DFT results

| crystal | symmetry | case | method | remark | result |
|---|---|---|---|---|---|
| La2CrO6(001) surface | C2/c | LaO-terminated, with O beneath | r²SCAN | - | filled surface states above valence top 0.22 eV; tensile surface stress averaged over directions 0.5 N/m |
| SrFe2(P2O7)2(001) surface | P-1 | terminated by a half layer of SrFe, with O beneath | r2SCAN+U | - | filled surface states above valence top 0.60 eV; empty surface states below conduction bottom 0.39 eV; tensile surface stress averaged over directions 0.7 N/m |
| ZnNiPdF6 | P-31c | (10-12) surface, ending in 2 F over 2 F and ZnNi | r2SCAN+U | - | filled surface states above valence top 0.39 eV; empty surface states below conduction bottom 0.81 eV; tensile surface stress averaged over directions 1.3 N/m |
| YBiO4 | C2/c | (021) surface, ending in half a plane of O over O, half a plane of O and O | r²SCAN | - | filled surface states above valence top 0.47 eV; tensile surface stress averaged over directions 1.2 N/m |
| Sr3SbP(010) surface | Pnma | terminated by a half layer of SrSb, with Sr beneath | r2SCAN+rVV10 | - | filled surface states above valence top 0.41 eV; empty surface states below conduction bottom 0.43 eV; tensile surface stress averaged over directions 0.0 N/m |
| KY(SeO3)2(101) surface | Pnma | O-terminated, with 2 K beneath | r²SCAN | - | filled surface states above valence top 0.28 eV; empty surface states below conduction bottom 0.24 eV; tensile surface stress averaged over directions 0.1 N/m |
| CuCoO3 | R-3 | (01-12) surface, ending in 2 O over CuCo | r2SCAN+U | - | filled surface states above valence top 0.18 eV; empty surface states below conduction bottom 0.54 eV; tensile surface stress averaged over directions 3.6 N/m |
| Tb3WO6(BO3) | P6_3 | (10-10) slab, O-terminated, with O and O beneath | r²SCAN | 4f levels left out | filled surface states above valence top 0.34 eV; tensile surface stress averaged over directions -1.0 N/m |
| Ca(H2PO4)2·H2O(010) surface | P-1 | H-terminated, with a half layer of O, H, O, H and O beneath | r2SCAN+rVV10 | - | filled surface states above valence top 0.25 eV; tensile surface stress averaged over directions 0.3 N/m |
| TmWO4Cl(110) surface | P-1 | O-terminated, with Cl and W beneath | r²SCAN | 4f levels left out | filled surface states above valence top 0.14 eV; tensile surface stress averaged over directions 3.1 N/m |
| SrCaO2 | R-3m | (21-34) surface, ending in SrCaO2 over SrCaO2 | r²SCAN | - | filled surface states above valence top 0.23 eV; empty surface states below conduction bottom 0.68 eV; tensile surface stress averaged over directions 0.8 N/m |
| SrGeTeO6(0001) surface | P312 | terminated by a half layer of Sr, with 3 O beneath | r²SCAN | - | filled surface states above valence top 0.29 eV; tensile surface stress averaged over directions -1.1 N/m |
| double perovskite LiLa2SbO6(010) surface | - | O-terminated, with O and La beneath | r²SCAN | - | filled surface states above valence top 0.51 eV; empty surface states below conduction bottom 1.46 eV; tensile surface stress averaged over directions 0.4 N/m |
| Cu2MgSiSe2S2 | C2 | (30-1) surface, ending in CuSeS over MgSi | r²SCAN | - | filled surface states above valence top 0.20 eV; empty surface states below conduction bottom 0.92 eV; tensile surface stress averaged over directions 0.5 N/m |
| BaLaAlO4(010) surface | P2_12_12_1 | terminated by a half layer of La2O2, with BaO, pattern: 1 of 2 that end so beneath | r²SCAN | - | filled surface states above valence top 0.10 eV; empty surface states below conduction bottom 1.62 eV; tensile surface stress averaged over directions -0.2 N/m |
| Ti2O3 | Immm | (101) surface, ending in Ti over O | r2SCAN+U | - | filled surface states above valence top 0.12 eV; tensile surface stress averaged over directions -0.3 N/m |
| Cd2P2O7(001) surface | P-1 | terminated by 2 O, with CdO beneath | r²SCAN | - | filled surface states above valence top 0.58 eV; tensile surface stress averaged over directions 1.4 N/m |
| Ba2MgH6(01-11) surface | P-3m1 | terminated by 2 H, with H beneath | r²SCAN | - | filled surface states above valence top 0.15 eV; tensile surface stress averaged over directions 0.2 N/m |
| Ca2InNbO6(10-1) surface | P2_1/c | O-terminated, with O, O and Ca beneath | r²SCAN | - | filled surface states above valence top 0.72 eV; empty surface states below conduction bottom 0.11 eV; tensile surface stress averaged over directions 2.6 N/m |
| Ca3Al2N4(001) surface | P2_1/c | N-terminated, with Ca beneath | r²SCAN | - | filled surface states above valence top 0.47 eV; empty surface states below conduction bottom 1.03 eV; tensile surface stress averaged over directions 0.7 N/m |
| HfO2 | P42/nmc | (101) surface, ending in O over O and 2 Hf | r²SCAN | - | filled surface states above valence top 0.25 eV; tensile surface stress averaged over directions 4.0 N/m |
| Gd2Mo3O12(001) surface | P-42_1m | O-terminated, with Mo beneath | r²SCAN | - | filled surface states above valence top 0.41 eV; tensile surface stress averaged over directions 1.6 N/m |
| Ba5Bi2O10(010) surface | Cc | Ba2O2-terminated, with O beneath | r²SCAN | - | filled surface states above valence top 0.15 eV; empty surface states below conduction bottom 0.64 eV; tensile surface stress averaged over directions 0.2 N/m |
| GSO (Gd2SiO5) | - | (100) slab, O-terminated, with Gd, O and SiO beneath | r²SCAN | - | filled surface states above valence top 0.51 eV; tensile surface stress averaged over directions 1.3 N/m |
| MgCoP4O12(100) surface | C2/c | terminated by O (out of PO), with a half layer of Co, O, P (out of PO) and O beneath | r2SCAN+U | - | filled surface states above valence top 0.29 eV; empty surface states below conduction bottom 0.29 eV; tensile surface stress averaged over directions 0.6 N/m |
| Na2SnO3(001) surface | C2/c | terminated by a half layer of Na, with 3 O beneath | r²SCAN | - | filled surface states above valence top 0.11 eV; tensile surface stress averaged over directions -0.8 N/m |
| BaZn(CO3)2(10-14) surface | R-3 | O-terminated, with O and CO beneath | r²SCAN | - | filled surface states above valence top 0.18 eV; tensile surface stress averaged over directions 1.1 N/m |
| alpha-ZnP2O6(100) surface | C2/c | terminated by 2 O, with P and O beneath | r²SCAN | - | filled surface states above valence top 2.07 eV; tensile surface stress averaged over directions -0.3 N/m |
| Na2GeTeO6 | P-31c | (10-11) surface, ending in O over Na | r²SCAN | - | filled surface states above valence top 1.35 eV; empty surface states below conduction bottom 0.10 eV; tensile surface stress averaged over directions 0.0 N/m |
| Ag2BeSnS4(100) surface | I-4 | S-terminated, with S beneath | r²SCAN | - | filled surface states above valence top 0.33 eV; tensile surface stress averaged over directions -0.4 N/m |
| Cu(NH3)2Br(001) surface | C2/c | H-terminated, with a half layer of Cu and NH beneath | r2SCAN+rVV10 | - | filled surface states above valence top 0.25 eV; tensile surface stress averaged over directions 0.1 N/m |
| SrPdF4 | I4/mcm | (112) surface, ending in F over 2 F | r²SCAN | - | filled surface states above valence top 0.19 eV; empty surface states below conduction bottom 1.31 eV; tensile surface stress averaged over directions 1.0 N/m |